Calculated properties

Task: estimate the PBEsol result for Cu₃Rh₂Mo₃ in Amm2, orthorhombic.
Answer: incompressibility 231 GPa